Calculated properties

We ran r²SCAN on a Ga atom (bonded to 4 O; 2.66 Å from the defect) at an O vacancy holding one H (charge -1; as H on metal; the missing O was bonded to 3 In and 1 Zn; nearest metals Zn at 1.7 Å, In at 2.0 Å, In at 2.3 Å, In at 2.3 Å and Zn at 3.0 Å) in a-InGaZnO4 (remark: not checked against measurements; a learned potential made the glass; it may ionize in a larger cell; metals trap two of the electrons, and in HSE06 such forms are almost never as stable as charge +1; without the cell's charged background, about 0.2 eV higher per unit of positive charge; with the core hole its sign may differ) and found that its ΔEB(Ga 1s, initial state) with respect to the pristine-film Ga average is 0.02 eV and its initial-state Ga 1s core-level binding energy shift relative to the same atom in the defect-free structure is 0.02 eV.